Computed values

homogeneous gas-phase protolytic reaction between Ti(NH2)Br3 and NH3 producing Ti(NH2)2Br2 and HBr by PW6B95-D3(BJ)//ωB97X-D3(BJ) (remark: the same calculation in ωB97M-V missed its lab check on transition metals' reaction enthalpies) → enthalpy of reaction at 298 K 70.7 kJ/mol